Simulation summary

- Ni3Si (Pm-3m), vacancies created by randomly removing Ni atoms, concentration 8% on the nickel sublattice, 5.8 per 100 sites overall: DFT-PBEsol d_min(Si–Si) 3.29 Å, smallest separation between any silicon atom and its nearest nickel neighbour 2.26 Å, d_min(Ni–Ni) 2.37 Å
- Ni2Si (Pnma), anti-site disordering, degree of long-range order η = 0.91, 1 for perfect order, 0 for a random alloy: DFT-PBEsol d_min(Si–Si) 2.40 Å, smallest separation between any silicon atom and its nearest nickel neighbour 2.21 Å, d_min(Ni–Ni) 2.33 Å